Simulation summary

1. ordered Ta₀.₅Nb₀.₅N (No. 44): LDA (VWN) calculated band gap 0.40 eV
2. SnS, sheet, on the lattice of SnSe: HSE06@PBE VBM depth below vacuum 5.39 eV
3. scandium gallium aluminum oxide (ScGa₂AlO₆) (No. 8): DFT (LDA) calculated direct gap E_g,dir 2.682 eV
4. W2Mo2Se7Te (P3m1), +3% biaxial strain in the (0001) plane, other dimensions held: PBE+D3(BJ) direction-averaged hole mass m_h (harmonic mean) 1.022 mₑ, strain-induced change in total energy 23.53 meV per atom, half-trace of the in-plane stress tensor (compression negative) 5.929 GPa
5. WFePtNi intermetallic (No. 99): WC density of states within about 0.2 eV of the Fermi energy 0.820 states/eV per atom, average v_F 3.234 10⁵ m/s, spin polarization ratio near the Fermi energy -36.36 %, largest on-site spin moment 2.847 Bohr magnetons
6. tantalum aluminum tin carbide (Ta₆AlSnC₄) (No. 187): DFT (r2SCAN) V/N 13.6 Å³/atom
7. B3 silver bromide: DFT (r2SCAN) calculated direct gap E_g,dir 1.490 eV [expt.: AgBr (phase not stated): smallest direct gap 4.44 eV (4.2 K, exciton peak plus binding energy, optical absorption)]
8. titanium vanadium tungsten nitride (TiVW₂N₂) (No. 20), (001)-plane biaxial strain: -3%, cell clamped out of plane: DFT (r2SCAN) density of states within about 0.4 eV of the Fermi energy 0.366 states/eV per atom, strain-induced change in total energy 49.56 meV per atom, half-trace of the in-plane stress tensor (compression negative) -24.25 GPa
9. S2 Se2 Sn1 Ti1 (No. 156): r²SCAN+D3(BJ) electron effective mass 0.69 mₑ
10. C1 O8 Si2 Sn1 (No. 5): DFT (PBE) (remark: doubtful) direction-averaged hole mass m_h (harmonic mean) 3.637 mₑ
11. ordered MoS₀.₅Se₁.₅ (No. 156): DFT (r2SCAN) direction-averaged hole mass m_h (harmonic mean) 1.061 mₑ
12. ordered W₀.₇₅Mo₀.₂₅S₂ (No. 187), -2.25% isotropic strain within the (0001) plane: PET-MAD-S 1.6+D3(BJ) (machine-learned potential) V/N 17.3 Å³/atom
13. As3 Ga3 N4 Sb2 (No. 156), under an applied pressure of 2 GPa: rVV10 density of states within about 0.4 eV of the Fermi energy 0.359 states/eV per atom
14. SnSi4C5 (I-4m2), -3% biaxial strain in the (100) plane: GFN1-xTB (tight binding) (remark: doubtful) electron effective mass 0.43 mₑ
15. Mo2Pt3 (P-3m1): DFT (PBE) (remark: doubtful: it includes the strain energy of another functional's geometry) formation energy from the elements 0.07 eV atom⁻¹
16. 2H-GaAgO₂: DFT (PBE) density 6.951 g/cm^3, average nearest-neighbor distance 2.049 Å, lattice parameter along the a axis 3.039 Å, c lattice constant 12.52 Å, mean distance between the gallium site and the 6 closest atoms 2.026 Å
17. hafnium vanadium titanium nitride (Hf₂VTiN₄) (No. 65), in the Hf₂ZrTiN₄ lattice: DFT (PBE) (remark: doubtful) density of states within about 0.2 eV of the Fermi energy 0.422 states/eV per atom, spin polarization ratio near the Fermi energy -8.00 %, largest on-site spin moment 1.685 Bohr magnetons
18. Co₂Cu intermetallic (No. 164): PET-OMat-S (machine-learned potential) bulk modulus B_0 175 GPa
19. tin indium tantalum oxide (Sn₂InTaO₆) (No. 123), in the Pb₂InTaO₆ lattice: DFT (LDA) calculated direct gap E_g,dir 1.761 eV
20. C1 Gd3 Sb1 (No. 221): PET-OMat-S (machine-learned potential) V/N 24.1 Å³/atom
21. ordered GeS₀.₅Te₀.₅ (No. 8), under uniaxial strain of +2.4% in the [100] direction, other dimensions fixed: DFT (PBE) average nearest-neighbor distance 2.596 Å, minimum first-shell coordination distance d_min of Ge 2.490 Å
22. ordered Ba₀.₅Sr₀.₅HfO₃ (No. 123): HSE06@PBE calculated band gap 5.40 eV
23. barium lead tin oxide (BaPbSn₂O₆) (No. 132): DFT (PBE) V/N 14.4 Å³/atom
24. SmNiFeSn₂ intermetallic (No. 119), under an applied pressure of 2 GPa: DFT (PBEsol) volume change -2.233 %